First-principles data

subsurface interstitial F under the Si-terminated TaSi2(10-12) surface (the most weakly bound atom of an adsorbed layer of 4.9 F atoms/nm² (5 per cell), with the others left on the surface, most stable site up to 2.15 Å deep) was studied in rev-vdW-DF2 (remark: a host atom moved far off its site), where its vibrational wavenumber of F in the frozen host (lowest of its three modes) equals 243 cm⁻¹, its middle of the three vibrational frequencies of F (host atoms fixed) equals 271 cm⁻¹ and its F vib. freq. (fixed host, max. of 3 modes) equals 367 cm⁻¹. Within rev-vdW-DF2, subsurface interstitial F under the N-terminated ε-TaN(10-11) surface (the most weakly bound atom of an adsorbed layer of 9.5 F atoms/nm² (8 per cell), with the others left on the surface, most stable site up to 2.15 Å deep) (remark: metastable, as a structure with another adatom moved lies lower) is found to have a vibrational wavenumber of F in the frozen host (lowest of its three modes) of 492 cm⁻¹, a middle of the three vibrational frequencies of F (host atoms fixed) of 533 cm⁻¹ and a F vib. freq. (fixed host, max. of 3 modes) of 538 cm⁻¹. subsurface interstitial F under the Si/Ti-terminated TiSi(210) surface (axes b < c < a, 1.0 F atoms/nm², most stable site 2.15 to 4.3 Å deep) was studied in rev-vdW-DF2, where its vibrational wavenumber of F in the frozen host (lowest of its three modes) equals 323 cm⁻¹, its middle of the three vibrational frequencies of F (host atoms fixed) equals 350 cm⁻¹ and its F vib. freq. (fixed host, max. of 3 modes) equals 400 cm⁻¹. Within rev-vdW-DF2, atomic F on the Nb(110) surface (1.6 F atoms/nm², most stable site) is found to have a vibrational wavenumber of F in the frozen host (lowest of its three modes) of 170 cm⁻¹, a middle of the three vibrational frequencies of F (host atoms fixed) of 216 cm⁻¹ and a F vib. freq. (fixed host, max. of 3 modes) of 338 cm⁻¹. subsurface fluorine occupying an interstitial position in Si-terminated ZrSi2(021) (axes c < a < b, the most weakly bound atom of an adsorbed layer of 4.9 F atoms/nm² (3 per cell), with the others left on the surface, most stable site 2.58 to 5.16 Å deep) was studied in rev-vdW-DF2, where its vibrational wavenumber of F in the frozen host (lowest of its three modes) equals 182 cm⁻¹, its middle of the three vibrational frequencies of F (host atoms fixed) equals 302 cm⁻¹ and its F vib. freq. (fixed host, max. of 3 modes) equals 491 cm⁻¹.